[r2SCAN+SOC] Hf3Ga2 in P4/mbm, no. 127: density of states N(E) averaged over approximately E_F ± 0.2 eV = 0.993 states/eV per atom
[r2SCAN-L] PdAl2 in Fm-3m, -1% biaxial strain in the (110) plane: density of states N(E) averaged over approximately E_F ± 0.2 eV = 0.389 states/eV per atom, mean carrier speed at the Fermi energy = 10.45 10⁵ m/s, E(ε) − E(0) = 1.462 meV/atom, mean in-plane stress σ_∥ (positive = tensile) = -1.456 GPa
[DFT (LDA)] NbCu2 in Immm, no. 71: density of states N(E) averaged over approximately E_F ± 0.2 eV = 0.493 states/eV per atom, mean carrier speed at the Fermi energy = 4.137 10⁵ m/s
[DFT-PBEsol] NiPtBi3 in P2_1/m, no. 11, +1.5% uniaxial strain along [001]: density of states N(E) averaged over approximately E_F ± 0.2 eV = 0.494 states/eV per atom, E(ε) − E(0) = 0.670 meV/atom, stress along the uniaxial loading direction (positive for tension) = 0.761 GPa
[SCAN+rVV10] RbMnS2 in I-4m2 (remark: not the ground state): density of states N(E) averaged over approximately E_F ± 0.2 eV = 0.431 states/eV per atom, mean carrier speed at the Fermi energy = 3.156 10⁵ m/s, spin polarization near the Fermi level = 100 %, largest on-site spin moment = 3.897 Bohr magnetons
[DFT-PBEsol] V8Ta in I4/mmm, no. 139: density of states N(E) averaged over approximately E_F ± 0.2 eV = 1.588 states/eV per atom
[DFT (r2SCAN)] HfV2SiC4 in P3m1, no. 156, at 4 GPa: density of states N(E) averaged over approximately E_F ± 0.2 eV = 0.556 states/eV per atom
[hybrid DFT (HSE06)] BaZnSb2 in P4/nmm, +1.6% biaxial strain in the (001) plane (remark: doubtful): density of states N(E) averaged over approximately E_F ± 0.2 eV = 0.107 states/eV per atom
[rMS-RPBEl] HfMoZr2Si4 in Pmmm, no. 47: density of states N(E) averaged over approximately E_F ± 0.2 eV = 0.499 states/eV per atom
[rev-vdW-DF2] Sb2NaTe4 in P3m1, no. 156: density of states N(E) averaged over approximately E_F ± 0.2 eV = 0.458 states/eV per atom
[DFT (r2SCAN)] V6N in P-31m, no. 162, on the lattice of Mn6N: density of states N(E) averaged over approximately E_F ± 0.2 eV = 1.133 states/eV per atom
[LDA (VWN)] CaFe5 in P6/mmm, no. 191: density of states N(E) averaged over approximately E_F ± 0.2 eV = 1.143 states/eV per atom, spin polarization near the Fermi level = -20.84 %, largest on-site spin moment = 2.310 Bohr magnetons
[HSEsol] TiMo in C2/m, no. 12: density of states N(E) averaged over approximately E_F ± 0.2 eV = 0.804 states/eV per atom
[DFT (r2SCAN)] Ni3Si in Fm-3m, no. 225, on the lattice of Mn3Si: density of states N(E) averaged over approximately E_F ± 0.2 eV = 0.670 states/eV per atom, mean carrier speed at the Fermi energy = 4.551 10⁵ m/s, largest on-site spin moment = 0.000 Bohr magnetons
[LAK] HfTi2NiSi4 in Pm: density of states N(E) averaged over approximately E_F ± 0.2 eV = 0.488 states/eV per atom
[hybrid DFT (HSE06)] perovskite Ti3AlC: density of states N(E) averaged over approximately E_F ± 0.2 eV = 0.385 states/eV per atom